Relaxed structures from a DFT study of CH3CHCHC(CH3)O adsorbed on Al-terminated Ni2Al3(10-11)

They can include metastable forms and reference structures, such as a clean host or a free molecule. Learned potentials proposed many of the starting structures, and made any amorphous part.

A slab (Al60C5H8Ni30O), relaxed in rev-vdW-DF2 with the first 50 atoms held:
104
Lattice="11.7163 0 0 -5.5533 10.3166 0 0 0 25" pbc="T T F"
Al 5.361 1.13 6
Al 1.908 3.193 6
Al -1.546 5.256 6
Al 6.716 7.32 6
Al 3.262 9.383 6
Al 2.685 0.572 6.107
Al 8.154 1.882 6.054
Al -0.769 2.635 6.107
Al 4.7 3.946 6.054
Al 7.493 4.698 6.107
Al 1.246 6.009 6.054
Al 4.039 6.762 6.107
Al -2.208 8.072 6.054
Al 0.585 8.825 6.107
Al 6.055 10.136 6.054
Ni 9.837 0.777 7.418
Ni 6.383 2.841 7.418
Ni 2.929 4.904 7.418
Ni -0.524 6.967 7.418
Ni -3.978 9.031 7.418
Ni 7.162 0.221 7.528
Ni 3.708 2.284 7.528
Ni 0.254 4.348 7.528
Ni -3.2 6.411 7.528
Ni 5.063 8.474 7.528
Al 2.598 0.427 8.839
Al -0.856 2.49 8.839
Al 7.407 4.553 8.839
Al 3.953 6.617 8.839
Al 0.499 8.68 8.839
Al 5.391 1.179 8.892
Al 8.184 1.932 8.946
Al 1.937 3.243 8.892
Al 4.73 3.995 8.946
Al -1.517 5.306 8.892
Al 1.276 6.059 8.946
Al 6.746 7.369 8.892
Al -2.178 8.122 8.946
Al 3.292 9.433 8.892
Al 6.085 10.185 8.946
Ni 7.074 0.074 10.257
Ni 3.62 2.138 10.257
Ni 0.166 4.201 10.257
Ni -3.287 6.264 10.257
Ni 4.975 8.328 10.257
Ni 0.945 1.582 10.366
Ni 9.207 3.645 10.366
Ni 5.753 5.708 10.366
Ni 2.299 7.771 10.366
Ni -1.155 9.835 10.366
Al 8.133 1.804 11.637
Al 4.665 3.855 11.647
Al 1.184 5.939 11.645
Al -2.267 8.011 11.637
Al 1.976 3.315 11.691
Al 7.433 4.567 11.713
Al 3.976 6.658 11.715
Al 0.499 8.709 11.714
Al 3.314 9.483 11.745
Al 6 10.041 11.671
Al 2.631 0.487 11.777
Al 5.441 1.215 11.76
Al -0.828 2.538 11.761
Al -1.506 5.364 11.762
Al 6.777 7.405 11.75
Ni 0.825 1.398 13.191
Ni 2.99 5.004 13.217
Ni 5.648 5.515 13.199
Ni 2.182 7.585 13.2
Ni -3.954 9.102 13.236
Ni 9.905 0.84 13.264
Ni 6.439 2.932 13.255
Ni 9.12 3.426 13.276
Ni -0.469 7.058 13.264
Ni -1.302 9.651 13.263
Al 1.921 3.178 14.317
Al 5.252 1.163 14.444
Al 7.938 1.523 14.366
Al 4.538 3.702 14.44
Al 7.566 4.797 14.449
Al -1.486 5.197 14.449
Al 1.105 5.732 14.431
Al 6.655 7.329 14.432
Al -2.412 7.738 14.383
Al 0.647 8.953 14.445
Al 3.318 9.325 14.415
Al 4.06 6.789 14.489
Al 5.956 9.933 14.585
Al 2.58 0.509 14.678
Al -0.745 2.572 14.672
O -0.634 2.133 16.438
C 1.969 0.517 16.636
C 0.543 0.071 16.792
C 11.124 0.876 16.866
H 2.028 1.584 16.921
H 8.978 0.661 16.981
H -2.667 8.937 17.236
H 6.571 9.391 17.232
H 3.937 0.034 17.461
C -2.659 10.003 17.533
C 9.881 0.396 17.556
H 4.338 9.631 17.743
H 9.81 0.921 18.524
H -2.957 10.043 18.596

A slab (Al60C5H8Ni30O), relaxed in rev-vdW-DF2 with the first 50 atoms held:
104
Lattice="11.7163 0 0 -5.5533 10.3166 0 0 0 25" pbc="T T F"
Al 5.361 1.13 6
Al 1.908 3.193 6
Al -1.546 5.256 6
Al 6.716 7.32 6
Al 3.262 9.383 6
Al 2.685 0.572 6.107
Al 8.154 1.882 6.054
Al -0.769 2.635 6.107
Al 4.7 3.946 6.054
Al 7.493 4.698 6.107
Al 1.246 6.009 6.054
Al 4.039 6.762 6.107
Al -2.208 8.072 6.054
Al 0.585 8.825 6.107
Al 6.055 10.136 6.054
Ni 9.837 0.777 7.418
Ni 6.383 2.841 7.418
Ni 2.929 4.904 7.418
Ni -0.524 6.967 7.418
Ni -3.978 9.031 7.418
Ni 7.162 0.221 7.528
Ni 3.708 2.284 7.528
Ni 0.254 4.348 7.528
Ni -3.2 6.411 7.528
Ni 5.063 8.474 7.528
Al 2.598 0.427 8.839
Al -0.856 2.49 8.839
Al 7.407 4.553 8.839
Al 3.953 6.617 8.839
Al 0.499 8.68 8.839
Al 5.391 1.179 8.892
Al 8.184 1.932 8.946
Al 1.937 3.243 8.892
Al 4.73 3.995 8.946
Al -1.517 5.306 8.892
Al 1.276 6.059 8.946
Al 6.746 7.369 8.892
Al -2.178 8.122 8.946
Al 3.292 9.433 8.892
Al 6.085 10.185 8.946
Ni 7.074 0.074 10.257
Ni 3.62 2.138 10.257
Ni 0.166 4.201 10.257
Ni -3.287 6.264 10.257
Ni 4.975 8.328 10.257
Ni 0.945 1.582 10.366
Ni 9.207 3.645 10.366
Ni 5.753 5.708 10.366
Ni 2.299 7.771 10.366
Ni -1.155 9.835 10.366
Al 8.122 1.794 11.645
Al 4.637 3.872 11.646
Al 1.187 5.953 11.636
Al 6.031 10.054 11.637
Al 5.437 1.247 11.691
Al -0.83 2.503 11.715
Al 7.431 4.592 11.715
Al -1.484 5.349 11.745
Al 3.952 6.646 11.712
Al 6.764 7.415 11.749
Al -2.265 7.98 11.672
Al 2.637 0.486 11.781
Al 1.944 3.302 11.762
Al 0.527 8.727 11.76
Al 3.338 9.47 11.762
Ni 6.442 2.94 13.219
Ni 9.1 3.451 13.201
Ni 5.635 5.526 13.193
Ni -3.924 9.086 13.237
Ni -1.261 9.641 13.194
Ni 9.891 0.869 13.264
Ni 0.855 1.362 13.266
Ni 2.983 4.996 13.255
Ni -0.502 7.055 13.263
Ni 2.148 7.59 13.274
Al 5.334 1.138 14.318
Al 7.975 1.623 14.43
Al -0.682 2.751 14.444
Al 1.995 3.106 14.446
Al 4.567 3.697 14.437
Al -1.625 5.277 14.416
Al 1.03 5.644 14.364
Al 4.093 6.871 14.447
Al 6.753 7.27 14.43
Al 3.183 9.407 14.449
Al 5.858 9.794 14.381
Al 7.507 4.729 14.489
Al -2.339 7.888 14.589
Al 2.683 0.444 14.699
Al 0.521 8.817 14.664
O 0.091 8.688 16.428
C -2.631 10.19 16.658
C -2.295 8.722 16.786
C -1.031 8.134 16.869
H -0.176 6.156 16.998
H 4.898 0.761 17.053
H -3.65 10.3 17.073
H -3.079 8.098 17.23
C 3.872 0.77 17.463
H 3.524 1.815 17.453
C -0.845 6.82 17.572
H -1.794 6.304 17.768
H 3.951 0.44 18.515
H -0.346 7.021 18.535

A slab (Al60C5H8Ni30O), relaxed in rev-vdW-DF2 with the first 50 atoms held:
104
Lattice="11.7163 0 0 -5.5533 10.3166 0 0 0 25" pbc="T T F"
Al 5.361 1.13 6
Al 1.908 3.193 6
Al -1.546 5.256 6
Al 6.716 7.32 6
Al 3.262 9.383 6
Al 2.685 0.572 6.107
Al 8.154 1.882 6.054
Al -0.769 2.635 6.107
Al 4.7 3.946 6.054
Al 7.493 4.698 6.107
Al 1.246 6.009 6.054
Al 4.039 6.762 6.107
Al -2.208 8.072 6.054
Al 0.585 8.825 6.107
Al 6.055 10.136 6.054
Ni 9.837 0.777 7.418
Ni 6.383 2.841 7.418
Ni 2.929 4.904 7.418
Ni -0.524 6.967 7.418
Ni -3.978 9.031 7.418
Ni 7.162 0.221 7.528
Ni 3.708 2.284 7.528
Ni 0.254 4.348 7.528
Ni -3.2 6.411 7.528
Ni 5.063 8.474 7.528
Al 2.598 0.427 8.839
Al -0.856 2.49 8.839
Al 7.407 4.553 8.839
Al 3.953 6.617 8.839
Al 0.499 8.68 8.839
Al 5.391 1.179 8.892
Al 8.184 1.932 8.946
Al 1.937 3.243 8.892
Al 4.73 3.995 8.946
Al -1.517 5.306 8.892
Al 1.276 6.059 8.946
Al 6.746 7.369 8.892
Al -2.178 8.122 8.946
Al 3.292 9.433 8.892
Al 6.085 10.185 8.946
Ni 7.074 0.074 10.257
Ni 3.62 2.138 10.257
Ni 0.166 4.201 10.257
Ni -3.287 6.264 10.257
Ni 4.975 8.328 10.257
Ni 0.945 1.582 10.366
Ni 9.207 3.645 10.366
Ni 5.753 5.708 10.366
Ni 2.299 7.771 10.366
Ni -1.155 9.835 10.366
Al 8.102 1.802 11.642
Al 1.211 5.927 11.628
Al -2.266 7.994 11.648
Al 2.623 0.454 11.743
Al -0.848 2.5 11.689
Al 1.945 3.286 11.735
Al 4.641 3.82 11.702
Al 7.414 4.549 11.683
Al 3.965 6.655 11.726
Al 0.502 8.7 11.699
Al 6.002 10.041 11.661
Al 5.434 1.213 11.762
Al -1.488 5.353 11.766
Al 6.759 7.403 11.803
Al 3.316 9.482 11.784
Ni 5.644 5.556 13.103
Ni 0.865 1.41 13.18
Ni 9.122 3.46 13.176
Ni 2.998 4.899 13.198
Ni 2.179 7.621 13.199
Ni -1.253 9.668 13.187
Ni 9.885 0.887 13.253
Ni 6.407 2.941 13.302
Ni -0.448 7.06 13.278
Ni -3.961 9.08 13.296
Al 1.078 5.608 14.347
Al 5.189 1.257 14.444
Al 7.965 1.58 14.405
Al -0.649 2.762 14.42
Al 2.139 3.063 14.414
Al 7.547 4.741 14.396
Al -2.335 7.843 14.432
Al -1.575 5.265 14.465
Al 3.843 6.608 14.496
Al 0.65 8.98 14.456
Al 3.328 9.353 14.525
Al 5.963 10.017 14.478
Al 2.66 0.478 14.57
Al 6.746 7.223 14.556
Al 4.773 4.045 14.833
O 4.888 8.996 15.58
C 5.575 7.686 16.183
C 4.471 6.66 16.366
C 4.861 5.165 16.62
H 5.912 5.098 16.971
H 3.755 6.998 17.143
H -4.712 8.927 17.288
H 2.893 4.581 17.371
C 6.224 8.166 17.462
C 3.951 4.559 17.691
H 4.205 3.507 17.897
H 6.704 7.306 17.958
H 5.47 8.585 18.153
H 4.01 5.12 18.642

A slab (Al60C5H8Ni30O), relaxed in rev-vdW-DF2 with the first 50 atoms held:
104
Lattice="11.7163 0 0 -5.5533 10.3166 0 0 0 25" pbc="T T F"
Al 5.361 1.13 6
Al 1.908 3.193 6
Al -1.546 5.256 6
Al 6.716 7.32 6
Al 3.262 9.383 6
Al 2.685 0.572 6.107
Al 8.154 1.882 6.054
Al -0.769 2.635 6.107
Al 4.7 3.946 6.054
Al 7.493 4.698 6.107
Al 1.246 6.009 6.054
Al 4.039 6.762 6.107
Al -2.208 8.072 6.054
Al 0.585 8.825 6.107
Al 6.055 10.136 6.054
Ni 9.837 0.777 7.418
Ni 6.383 2.841 7.418
Ni 2.929 4.904 7.418
Ni -0.524 6.967 7.418
Ni -3.978 9.031 7.418
Ni 7.162 0.221 7.528
Ni 3.708 2.284 7.528
Ni 0.254 4.348 7.528
Ni -3.2 6.411 7.528
Ni 5.063 8.474 7.528
Al 2.598 0.427 8.839
Al -0.856 2.49 8.839
Al 7.407 4.553 8.839
Al 3.953 6.617 8.839
Al 0.499 8.68 8.839
Al 5.391 1.179 8.892
Al 8.184 1.932 8.946
Al 1.937 3.243 8.892
Al 4.73 3.995 8.946
Al -1.517 5.306 8.892
Al 1.276 6.059 8.946
Al 6.746 7.369 8.892
Al -2.178 8.122 8.946
Al 3.292 9.433 8.892
Al 6.085 10.185 8.946
Ni 7.074 0.074 10.257
Ni 3.62 2.138 10.257
Ni 0.166 4.201 10.257
Ni -3.287 6.264 10.257
Ni 4.975 8.328 10.257
Ni 0.945 1.582 10.366
Ni 9.207 3.645 10.366
Ni 5.753 5.708 10.366
Ni 2.299 7.771 10.366
Ni -1.155 9.835 10.366
Al 8.104 1.783 11.649
Al 4.639 3.886 11.631
Al 1.205 5.911 11.629
Al -2.279 7.988 11.642
Al 2.601 0.437 11.702
Al 5.41 1.225 11.75
Al -0.84 2.496 11.694
Al 7.408 4.569 11.689
Al -1.495 5.346 11.745
Al 0.515 8.707 11.705
Al 3.335 9.489 11.722
Al 6.014 10.032 11.703
Al 1.963 3.283 11.779
Al 3.996 6.707 11.818
Al 6.765 7.397 11.834
Ni 9.114 3.481 13.12
Ni 2.135 7.567 13.14
Ni -1.243 9.665 13.134
Ni 0.86 1.43 13.206
Ni 6.446 2.883 13.232
Ni 5.632 5.534 13.202
Ni -0.512 7.028 13.212
Ni 9.915 0.87 13.264
Ni 2.991 5.006 13.3
Ni -3.935 9.127 13.291
Al 3.061 9.469 14.33
Al 5.489 1.02 14.444
Al 4.543 3.591 14.375
Al 7.495 4.672 14.419
Al -1.656 5.299 14.434
Al 1.055 5.759 14.409
Al -2.299 7.924 14.445
Al 2.789 0.656 14.45
Al 8.106 1.753 14.478
Al -0.745 2.744 14.452
Al 1.894 3.196 14.49
Al 0.544 8.755 14.489
Al 6.876 7.212 14.597
Al 6.019 10.04 14.628
Al 4.048 6.577 14.908
O 4.022 8.424 15.415
C 5.234 8.883 16.165
C 5.963 7.558 16.402
H 6.361 4.754 16.574
C 4.956 6.428 16.733
H 9.691 0.155 17.182
H 6.756 7.681 17.167
C 5.613 5.18 17.281
C 4.77 9.6 17.422
H 4.883 4.381 17.501
H 4.206 6.775 17.473
H 5.646 9.966 17.98
H 4.192 8.93 18.082
H 6.184 5.377 18.208

A slab (Al60C5H8Ni30O), relaxed in rev-vdW-DF2 with the first 50 atoms held:
104
Lattice="11.7163 0 0 -5.5533 10.3166 0 0 0 25" pbc="T T F"
Al 5.361 1.13 6
Al 1.908 3.193 6
Al -1.546 5.256 6
Al 6.716 7.32 6
Al 3.262 9.383 6
Al 2.685 0.572 6.107
Al 8.154 1.882 6.054
Al -0.769 2.635 6.107
Al 4.7 3.946 6.054
Al 7.493 4.698 6.107
Al 1.246 6.009 6.054
Al 4.039 6.762 6.107
Al -2.208 8.072 6.054
Al 0.585 8.825 6.107
Al 6.055 10.136 6.054
Ni 9.837 0.777 7.418
Ni 6.383 2.841 7.418
Ni 2.929 4.904 7.418
Ni -0.524 6.967 7.418
Ni -3.978 9.031 7.418
Ni 7.162 0.221 7.528
Ni 3.708 2.284 7.528
Ni 0.254 4.348 7.528
Ni -3.2 6.411 7.528
Ni 5.063 8.474 7.528
Al 2.598 0.427 8.839
Al -0.856 2.49 8.839
Al 7.407 4.553 8.839
Al 3.953 6.617 8.839
Al 0.499 8.68 8.839
Al 5.391 1.179 8.892
Al 8.184 1.932 8.946
Al 1.937 3.243 8.892
Al 4.73 3.995 8.946
Al -1.517 5.306 8.892
Al 1.276 6.059 8.946
Al 6.746 7.369 8.892
Al -2.178 8.122 8.946
Al 3.292 9.433 8.892
Al 6.085 10.185 8.946
Ni 7.074 0.074 10.257
Ni 3.62 2.138 10.257
Ni 0.166 4.201 10.257
Ni -3.287 6.264 10.257
Ni 4.975 8.328 10.257
Ni 0.945 1.582 10.366
Ni 9.207 3.645 10.366
Ni 5.753 5.708 10.366
Ni 2.299 7.771 10.366
Ni -1.155 9.835 10.366
Al 8.108 1.803 11.621
Al 4.667 3.861 11.629
Al 1.201 5.928 11.641
Al -2.261 7.992 11.648
Al 5.998 10.067 11.633
Al 2.601 0.456 11.713
Al 1.983 3.285 11.741
Al 3.978 6.635 11.712
Al 6.758 7.429 11.749
Al 0.512 8.703 11.712
Al 5.41 1.212 11.763
Al -0.822 2.537 11.758
Al 7.438 4.609 11.764
Al -1.484 5.358 11.757
Al 3.311 9.465 11.765
Ni 9.879 0.828 13.24
Ni 6.411 2.9 13.22
Ni 9.108 3.467 13.187
Ni 2.98 4.993 13.235
Ni 5.659 5.485 13.247
Ni 2.197 7.578 13.204
Ni -3.924 9.118 13.239
Ni -1.277 9.654 13.21
Ni 0.786 1.388 13.265
Ni -0.475 7.06 13.252
Al 7.976 1.586 14.357
Al 1.806 3.215 14.409
Al 4.483 3.623 14.382
Al 1.073 5.741 14.403
Al 6.789 7.236 14.427
Al -2.363 7.802 14.428
Al 5.869 9.775 14.388
Al 2.708 0.665 14.46
Al 5.347 1.104 14.467
Al -1.559 5.244 14.497
Al 4.113 6.826 14.457
Al 0.616 8.876 14.467
Al 3.239 9.352 14.472
Al 7.472 4.564 14.648
Al -0.888 2.541 14.65
O -1.218 2.721 16.419
C 7.902 4.255 16.617
H 7.889 3.148 16.704
C -1.275 3.971 16.92
C -2.432 4.728 16.908
H 0.865 4.229 17.072
H 5.858 4.486 17.363
H -2.348 5.714 17.378
H 6.84 5.957 17.486
C 6.874 4.858 17.579
C -0.048 4.424 17.658
H -0.093 5.489 17.923
H 0.032 3.834 18.587
H 7.098 4.62 18.634
